First-principles data

Compound, Functional, Closest Al-Ti contact [Å], Nearest-neighbour Ti-Ti distance [Å]
D019 trititanium aluminide, rev-vdW-DF2, 2.828, 2.807